We ran MACE-MPA-0 (machine-learned potential) on ordered Hf₀.₂₅Ti₀.₇₅O₂ (space group C222) and found that its mixing energy relative to TiO₂ and HfO₂ in the I41/amd structure is 6.077 meV atom⁻¹.